First-principles data

solid solution of 5 mol% WS2 in MoS2, Ta-doped at a level of 10^20.6 cm⁻³, grown under hydrogen (10^−4 bar, 900 °C, anion share 0.85) and thermally annealed at 675 °C
functional: HSE06 defect energies with mass action
remark: hydrogen from H2 or its compound with the anion, whichever gives it the lower chemical potential
log₁₀ of the free-hole density n_h in cm⁻³: 20.60
log10 of the solubility limit in cm⁻³: 20.64
thermodynamic supersaturation: -0.0267 eV

Cl2GaNa (Cmcm, #63), (010) facet
functional: r2SCAN+rVV10
E_surf: 0.20 J/m^2

C3N3Y2Zr4 (P-3m1, #164)
functional: DFT-r2SCAN
mass density: 6.43 g/cm^3
energy above the convex hull of competing phases: 3 meV/atom
cohesive energy E_c: 7.19 eV/atom
density of states at the Fermi energy: 0.13 per eV per atom

LuNaSe2 (R-3m, #166)
functional: DFT-HSE06
calculated band gap: 2.71 eV

CuNaTe (P4/nmm, #129)
functional: DFT-HSE06
calculated smallest valence-to-conduction band separation at the same k-point: 1.74 eV

SnS2 (P42/nmc)
functional: r2SCAN+rVV10
formation enthalpy: -0.41 eV/atom
measured: SnS2 (berndtite, P-3m1): formation enthalpy = -40 kcal/mol

benitoite-type BaO9Si3Ti, ion: Cu, by: interstitial
functional: the learned potential PET-MAD (on structures that it relaxed and DFT didn't)
Cu interstitial migration barrier (MLIP): 1.19 eV
3D migration barrier of interstitial Cu (machine-learning potential): 1.73 eV

Ag2BaGeS4 (I-42m, #121)
functional: DFT-HSE06
calculated smallest valence-to-conduction band separation at the same k-point: 2.09 eV

InLaPt (P-62m, #189)
functional: DFT-r2SCAN
net magnetization: 0.00 Bohr magnetons per atom

tetragonal tin monophosphide, (110) facet
functional: r2SCAN+rVV10
E_surf: 0.67 J/m^2

NbO9RbS2 (Pnma, #62), P_S defect
functional: the study of a defect (r2SCAN, against HSE06's band edges)
photon energy at the acceptor emission maximum: 1.88 eV
defect formation energy at mid-gap under the most favorable growth conditions: 1.39 eV

HfO2:Sr with a 3-fold V_O beside the dopant (Δμ(O) = −2 eV)
functional: VASP (PBEsol, Makov-Payne)
remark: Fermi level 2 eV below the conduction edge
ΔE_f: 2.56 eV

C4NiSc3 (Immm, #71)
functional: DFT-r2SCAN
mass density: 4.52 g/cm^3
energy above the convex hull of competing phases: -11 meV/atom
cohesive energy E_c: 6.44 eV/atom
density of states at the Fermi energy: 0.21 per eV per atom

AlB2-type Ni2Th, (10-11) facet, no spin
functional: r2SCAN+rVV10
E_surf: 1.54 J/m^2

Y2ZnS4 (Fd-3m)
functional: DFT-r2SCAN
volume: 23.6 Å3/atom

BaFe2KO6 (R-3m, #166), V_O^× defect
functional: r2SCAN+U
change in net magnetic moment per vacancy: 0.00 Bohr magnetons

Ti5Sn3C3 (R3m), (0001) surface
functional: DFT-r2SCAN
r²SCAN barrier height E_b for dissociative chemisorption of gaseous H2: 0.82 eV
E_TS for H2 dissociation in r2SCAN: 0.82 eV
r2SCAN dissociative adsorption energy of H2 (adjacent fragments): 0.11 eV

thallium tetrathiophosphate (I-43m, #217)
functional: DFT-HSE06
calculated band gap: 2.44 eV
measured: Tl3PS4 (Pnma): band gap = 2.0 eV (from S K emission and absorption edges, error 0.2 eV, X-ray emission and absorption)

BiCuSeTe (P63mc, #186)
functional: r2SCAN+rVV10
net magnetization: 0.00 Bohr magnetons per atom

(CH3)3SiNHCH3 at T = 200 °C
functional: PySCF (B3LYP, small basis)
transition-structure energy on the oxide substrate: 0.60 eV
reaction energy on oxide: -0.68 eV
log10 fractional coverage, slower-reacting surface: -10.6

PdTe3 (R-3m, #166)
functional: r2SCAN+rVV10
net magnetization: 0.00 Bohr magnetons per atom

HO–Si(NH)(O)–CH2–Si–H dimers at −1% strain
functional: Quantum ESPRESSO (PBE, equivalent core)
O 1s XPS peak shift: 0.75 eV
ΔBE(Si 2p, left atom): 2.97 eV

FH2KMg (P4/mmm, #123), (110) facet
functional: r2SCAN+rVV10
E_surf: 0.73 J/m^2

Rh6AgGe3Sb (P-6m2)
functional: DFT-PBE
volume: 16.1 Å3/atom

MgPdCl4 (P-1)
functional: DFT-HSE06
calculated band gap: 1.90 eV

Ir2Ni3OsPt2 (P4mm, #99)
functional: DFT-r2SCAN
remark: the magnetic order is undecided
maximum on-site magnetic moment: 0.98 Bohr magnetons
saturation magnetic polarisation J_s: 0.32 T
absolute spin polarisation at the Fermi level: 24 %
E(lowest non-FM order) − E(FM): 0.0 meV per magnetic atom

silicon (111) surface strained by −2.3% with hydrogen on two thirds of its sites and SH on the rest
functional: our DFT code (LDA)
ΔE_graft: -0.167 eV per site
IP: 4.73 eV
electron affinity (EA): 4.51 eV

Se4TaZr (P2/m, #10)
functional: r2SCAN+rVV10
formation enthalpy: -1.22 eV/atom

Sn in Al24Ga24N48
functional: VASP (PBEsol, Makov-Payne)
depth of the (+/−) level: -0.288 eV
vertical ionization energy of the defect: 0.909 eV

scandium oxychloride (R-3m, #166)
functional: DFT-r2SCAN
calculated smallest valence-to-conduction band separation at the same k-point: 4.75 eV

ThNi (Cmcm)
functional: r2SCAN+rVV10
mass density: 11.38 g/cm^3
energy above the convex hull of competing phases: 7 meV/atom
cohesive energy E_c: 6.00 eV/atom
density of states at the Fermi energy: 0.70 per eV per atom

Cl6CuInTl2 (R3, #146), element: Cu, temperature: 600, vacancies: 0
functional: PET-MAD corrected by r2SCAN+rVV10, by classical dynamics
log Cu tracer diffusivity (or upper bound) in the defect-free crystal at 600 K: -5.26 log₁₀ of cm²/s
log₁₀ σ_Cu (ionic, 600 K, perfect crystal, MD with DFT-corrected potential, value or upper limit): -1.14 S/cm
E_a for Cu diffusion (perfect lattice, DFT-corrected MLIP-MD): 0.30 eV